compound  space group  method  effective mass of electrons [m_e]
WSnO₅  I4mm  r²SCAN  1.33